DFT results

An O atom (bonded to 3 In and 1 Zn; 3.03 Å from the defect) at interstitial H (charge -1; as H on metal; nearest metals In at 1.9 Å, Zn at 1.9 Å, Zn at 3.0 Å, In at 3.1 Å and In at 3.3 Å) in amorphous mixed oxide of indium, gallium and zinc in the atomic proportions 5:1:6 was studied in LAK on r2SCAN geometries (remark: such values missed their lab check; a learned potential made the glass; usually not the lowest form at this charge), where its quadrupole coupling C_Q of ¹⁷O equals -3.60 MHz.
Within optB88-vdW//rev-vdW-DF2, SiBrN(CH3)2* on Si-terminated t-WSi2(112) (remark: the same calculation in rev-vdW-DF2 missed its lab check) is found to have a formation energy (against CH4(g), NH3(g), SiH4(g), HBr(g) and H2(g)) of -0.62 eV.
Within optB88-vdW//PBE0-D3(BJ), the gas-phase reaction Ni(Me-amd)2 → Ni(Me-amd)(CH3) + CH3NCNCH3 (Me-amd: N,N'-dimethylacetamidinate) (remark: not checked against measurements; a ground state's spin is unsure) is found to have a reaction enthalpy at 298 K of 265.9 kJ/mol.
Within r2SCAN on r2SCAN+rVV10 geometries, a surface Hf atom (bonded to 6 O, and to Cl of the adsorbate; 1.4 Å below the adsorbate-free surface's top heavy atom) beside intact adsorbed SiMe3Cl on bare monoclinic HfO2(-111) (coverage 0.76 per nm²) (remark: at best metastable, as a reacted form is lower) is found to have a Bader charge of Hf (ground state) of 2.62 e and a Bader charge of Hf (with the core hole, counting its charge) of 2.75 e.
Within r²SCAN, an H atom (neighbours Ga at 1.66 Å (which has 3 O), Zn at 1.77 Å (3 O); nearest O at 2.79 and 2.84 Å) at an O vacancy holding one H (charge +1; as H on metal; the missing O was bonded to 1 Ga and 2 Zn; nearest metals Ga at 1.8 Å, Zn at 2.0 Å, Zn at 2.5 Å, Zn at 3.5 Å and Zn at 3.7 Å) in amorphous mixed oxide of indium, gallium and zinc in the atomic proportions 1:1:2 (remark: such values missed their lab check, which had only other elements; a learned potential made the glass) is found to have a quadrupole coupling C_Q of ²H of 0.068 MHz and a field-gradient asymmetry η of 0.27.
AlCl3/h-BN (freestanding monolayer) (undissociated, 0.74 molecules/nm²) was studied in RPA+rSE@PBEsol//r2SCAN+rVV10 (remark: not checked against measurements; counts from the monomer, though the vapour can be largely dimers), where its adsorption energy (negative if bound) equals -0.79 eV.
An O atom (neighbours Ga at 1.79 Å (which has 4 O), Ga at 1.91 Å (5 O), Ga at 2.19 Å (4 O); 2.47 Å from the defect) at an O vacancy holding one H (charge -1; as H on metal; the missing O was bonded to 3 Ga; nearest metals Ga at 1.7 Å, Ga at 1.9 Å, Ga at 2.2 Å, Ga at 2.7 Å and Ga at 3.2 Å) in amorphous Ga2O3 (a-Ga2O3) was studied in LAK ΔSCF on r2SCAN geometries (remark: not checked against measurements; a learned potential made the glass; metals trap two of the electrons, and in HSE06 such forms are almost never as stable as charge +1; without the cell's charged background, about 0.2 eV higher per unit of positive charge), where its core-level O 1s binding-energy shift (relative to its element's mean in the defect-free film) equals -0.94 eV.
w-GaN ((0001)-oriented film, +2% biaxial strain) was studied in r2SCAN+rVV10 (remark: not checked against measurements), where its electromechanical coupling kt² equals 2.9 %.
Within transition-state theory on r2SCAN+rVV10, Mo(CO)6 adsorbed on a full inhibitor layer of hexanethiol (bound by HexSH → C6H13S* + ½ H2; 6.1 per nm²), less one molecule per cell, on W(110) (clean surface) (1.48 nm² surface unit cell) (remark: not checked against measurements; the reference layer relaxed to a lower form; with estimated vibrations) is found to have a Arrhenius activation energy of molecular desorption (250 °C) of 0.38 eV, a log10 of the prefactor of molecular desorption in s⁻¹ (250 °C) of 16.4, a log10 of the rate constant of molecular desorption in s⁻¹ (150 °C) of 11.9 and a log10 of the rate constant of molecular desorption in s⁻¹ (250 °C) of 12.8.
Within scalar-relativistic r2SCAN, a pair of neutral I and Lu atoms in vacuum (lowest electronic state found, unrestricted calculation) is found to have an expectation value of S² (1.5 Å apart) of 2.01, an expectation value of S² (1.6 Å apart) of 2.01, an expectation value of S² (1.8 Å apart) of 0.00, an expectation value of S² (2 Å apart) of 0.00, an expectation value of S² (2.2 Å apart) of 0.00 and an expectation value of S² (2.4 Å apart) of 0.00.
Within PBEsol ΔSCF on r2SCAN geometries, an oxygen self-interstitial (O_i) in cassiterite (tin dioxide) (charge 0, atom: O with 3 Sn at 2.05 to 2.10 Å and 1 O at 2.56 Å, 2.6 Å from the defect) (remark: such values missed their lab check) is found to have a core-level O 1s binding-energy shift (relative to the perfect crystal) of -0.17 eV.
Within LAK, ZrMo2 Laves phase (remark: not checked against measurements) is found to have a Fermi surface area summed over both spins of 24.9 Å⁻², a mean Fermi velocity of 6.47 ×10⁵ m/s and a density of states at the Fermi level of 0.487 states/(eV atom).
Within r2SCAN ΔSCF, the oxygen-boron pair (O_C–B_Si) in 4H-silicon carbide in #186 (4H polytype, charge +1, on the Si site with 4 C at 1.88 to 1.89 Å and the C site with 4 Si at 1.88 to 1.90 Å, atom: C with 1 B at 1.63 Å and 3 Si at 1.91 to 1.92 Å, 1.6 Å from the defect) (remark: such values missed their lab check) is found to have a core-level C 1s binding-energy shift (relative to the same site in the perfect crystal) of 0.51 eV, a core-level C 1s binding-energy shift (relative to the mean over C's sites in the perfect crystal) of 0.49 eV, an initial-state part of the C 1s shift (relative to the same site in the perfect crystal) of 0.53 eV and a final-state (screening) part of the C 1s shift (relative to the same site in the perfect crystal) of -0.02 eV.
The band of the skeletal bend at CH bonded to two C and Ru (mixed with the skeletal bend at C bonded to two C and N; 2 modes per cell) at the reacting site after the step aniline → NHPh* + H* (aniline dissociates at a bond to H) on bare ruthenium (0001) substrate (1.0 nm² supercell) was studied in r2SCAN+rVV10 (remark: the product may have lower forms), where its share of the named motion in the band equals 44 %.
Within r2SCAN+rVV10, Sc impurity replacing Zr at the 180° DW on (010) in the polar o-phase (Pca2_1) of ZrO2 (tetragonal mode preserved across the wall, polar layers in registry, charge state -1, defect at (0, 0, 0) in the nonpolar parent cell, one defect per 54 Å² of wall) is found to have a shortest bond of Sc (at its best place at the wall) of 2.06 Å, a Bader charge of Sc (at its best place at the wall) of 2.14 e, a shortest bond of Sc (in its preferred domain) of 2.06 Å and a Bader charge of Sc (in its preferred domain) of 2.14 e.
Within CCSD(T)//PBE0-D3(BJ), the gas-phase reaction BHBr2 → BBr2 + H (remark: not checked against measurements) is found to have a bond dissociation enthalpy at 298 K of 432.2 kJ/mol.
The reaction SiH2Cl* → SiH2* + Cl* (decomposition of an adsorbed fragment; the group's Cl moves to a surface Si atom that is three or more bonds from its site, and its Si atom bonds to a surface Si atom that is two bonds from its site) at the two atoms of one dimer (Si-SiH2Cl and Si-Cl) on otherwise clean Si(001)-2×1, with one Ge atom in the nearest like top site that isn't bonded to the site (2.36 nm² cell) was studied in HSE06-D3(BJ)//r2SCAN+rVV10 (remark: not checked against measurements; the path was followed in a higher electronic state), where its reaction energy equals -0.60 eV.
An O atom (bonded to 2 In and 1 Ga at 1.82 to 2.17 Å) in amorphous mixed oxide of indium, gallium and zinc in the atomic proportions 2:2:1 (sample 7, generated by quenching, no defect introduced) was studied in r2SCAN with semicore states (remark: such values missed their lab check; a learned potential made the glass), where its quadrupole coupling C_Q of ¹⁷O equals 4.58 MHz.
Within rev-vdW-DF2, the (310) CuAl surface in #12 (outer planes as cut: Cu/Al2/Al/Cu at depths of 0.0/0.4/0.5/0.9 Å, axes: 12.1 × 4.1 × 6.9 Å) (remark: not checked against measurements) is found to have a work function of 4.61 eV.
Within r²SCAN, an O atom (bonded to 3 In; 2.39 Å from the defect) at interstitial H (charge -1; as H on metal; nearest metals Ga at 1.7 Å, In at 2.1 Å, In at 2.4 Å, Zn at 2.8 Å and In at 3.0 Å) in amorphous mixed oxide of indium, gallium and zinc in the atomic proportions 1:2:1 (remark: not checked against measurements; a learned potential made the glass; usually not the lowest form at this charge; includes a lasting rearrangement of the glass; without the cell's charged background, about 0.2 eV higher per unit of positive charge; with the core hole its sign may differ) is found to have an initial-state O 1s binding-energy shift (relative to its element's mean in the defect-free film) of -0.50 eV and an initial-state O 1s binding-energy shift (relative to the same atom without the defect) of -0.36 eV.
Within r²SCAN, N migration by the interstitial mechanism in Pd in Fm-3m (remark: this method missed its lab check on diffusivities; run without spin, though r2SCAN would give the crystal moments) is found to have a migration barrier for diffusion in three dimensions (without zero-point energy) of 0.98 eV and a migration barrier for diffusion in three dimensions (with zero-point energy) of 0.97 eV.
The etch step *ZrF5 + HCl(g) → *ZrF5-Cl + H (on 1 O) (HCl splitting its H-Cl bond) on fluorinated monoclinic ZrO2(-111), with 18.0 F per nm² (1.33 nm² supercell) was studied in rev-vdW-DF2//r2SCAN+rVV10 (remark: not checked against measurements; the surface is metastable, as it has a lower form), where its adsorption energy before reaction (negative if bound) equals -0.30 eV.
an intermediate of the gas-phase reaction SiCl(CH3)3 + Si(NH2)(OSiH3)3 → Si(CH3)3(NH2) + SiCl(OSiH3)3 (singlet, whose only reacting bonds are the old Si-N and the new Si-N; second reactant: a molecular model of an amino group on oxide; surface modeled: silicon oxynitride) was studied in PW6B95-D3(BJ)//ωB97X-D3(BJ) (remark: not checked against measurements), where its enthalpy at 298 K relative to the separated reactants equals 15.1 kJ/mol.
Within transition-state theory on HSE06-D3(BJ)//r2SCAN+rVV10, the reaction Sb (adatom) + Si (top layer) → Sb (top layer) + Si (adatom) (an adatom's exchange into the top layer) on adsorbate-free Si(001)-(2×1) (surface cell area 2.36 nm²) (remark: not checked against measurements; a bare dimer is flat rather than buckled in some state; its electronic state is in doubt; other bonds change too) is found to have a log10 of the rate constant of crossing the barrier in s⁻¹ (400 °C) of 0.1, a log10 of the rate constant of crossing the barrier in s⁻¹ (600 °C) of 3.2, a log10 of the rate constant of crossing the barrier in s⁻¹ (800 °C) of 5.1 and a log10 of the rate constant of crossing the barrier in s⁻¹ (1000 °C) of 6.4.